Simulation summary

[vdW-DF2] Cu2InAlSe4 (No. 121) (remark: doubtful: it includes the strain energy of another functional's geometry): energy of formation = -0.51 eV/atom
[PBEsol] In3Sn (No. 123), point defect Pb_{Sn}, 1 out of 8: substitution energy = 0.04 eV
[HSE06] Hg3STe2 (No. 44), (100) surface plane, 11.2 Å thick film: theoretical smallest direct gap = 1.096 eV
[PBEsol] half-Heusler ZrRuSb, (110) surface plane, 6.6 Å thick film: density of states within about 0.2 eV of the Fermi level = 1.210 states/eV per atom
[vdW-DF-C09] HfCoGe (No. 62), (001) surface plane, 14.2 Å thick film: work function = 3.48 eV
[AM05] Cd3S2Se (No. 43): theoretical widest gap near the Fermi level = 0.800 eV, theoretical gap between filled and empty levels = 0.800 eV
[r²SCAN] cotunnite HfO2 (Pnma), Lu substituting for Hf, 1 in 8: lattice constant a = 5.581 Å, lattice constant b = 3.328 Å, lattice constant c = 6.499 Å, mean distance from the doped site to its 9 nearest neighbours = 2.342 Å, change in volume per atom = 1.567 %
[r²SCAN] Sc4Hf3Zr3Co4 (No. 2): theoretical band gap = 0.00 eV
[vdW-DF2] Li3LaAs2 (No. 164), (10-10) surface plane, 11.2 Å thick film: electron affinity = 3.81 eV
[HSE06] NiRh2O4 (I41/amd), As substituting for O, 1 in 16: density of states within about 0.4 eV of the Fermi level = 0.053 states/eV per atom, spin polarisation near the Fermi level = -58.29 %, net spin moment of the cell = 7 μB, largest spin moment on one atom = 1.718 μB
[SevenNet-0 (machine-learned potential)] Rb3O4F (No. 139), (100) surface plane, 8.1 Å thick film: surface energy = 0.24 J/m2
[PBEsol] Ru5Rh (No. 187), (11-20) surface plane, 5.4 Å thick film: surface energy = 3.67 J/m2
[LDA] D022 TaAl3 (No. 139): density of states within about 0.4 eV of the Fermi level = 0.183 states/eV per atom
[HSE06] Ag11CuSn3Sb (No. 25), neutral point defect v_{Ag} (site 6 of 6), relative to the pure elements, supercell of 32 atoms (remark: doubtful: it includes the strain energy of another functional's geometry): defect formation energy = 0.54 eV
[HISS] PtPd14Cu (No. 38), neutral point defect O_{i}, 48 atoms per supercell: density of states within about 0.4 eV of the Fermi level = 0.956 states/eV per atom
[r²SCAN] TaMn2Si (No. 225), (110) surface plane, 6.2 Å thick film: net moment = 0.80 μB/atom
[r2SCAN+rVV10] Ta2NiSi2 (No. 12), (001) surface plane, 8.0 Å thick film (remark: doubtful: it includes the strain energy of another functional's geometry): surface energy = 2.82 J/m2
[r2SCAN+D3(BJ)] SrN (No. 12): volume = 21.0 Å³/atom
[r2SCAN+D3(BJ)-ATM] AgRhF4 (P21/c), neutral Ag-on-Rh antisite, 24-atom cell, from the pure elements: defect formation energy = 1.52 eV
[r²SCAN] La2GaAl7 (P-4m2), neutral Al vacancy (site 2 of 5), 30-atom cell: density of states within about 0.4 eV of the Fermi level = 0.439 states/eV per atom
[vdW-DF2] Hf2Si (P-62m), (10-10) surface, 12.5 Å film: work function = 3.53 eV
[HSE06] HfGeO4 (No. 15), point defect Rh_{Ge}, 1 out of 4: theoretical gap between filled and empty levels = 2.009 eV, net spin moment of the cell = 1 μB, largest spin moment on one atom = 0.693 μB
[PET-OMat-S+D3(BJ) (machine-learned potential)] Hf2IrRhAs2 (P-4m2): volume = 18.4 Å³/atom
[OFR2] Fe5Pt3 (No. 65), neutral point defect Fe_{Pt} (next to 8 Fe and 4 Pt), 32 atoms per supercell: density of states within about 0.4 eV of the Fermi level = 0.840 states/eV per atom, spin polarisation near the Fermi level = -57.24 %, net spin moment of the cell = 64.63 μB, largest spin moment on one atom = 2.945 μB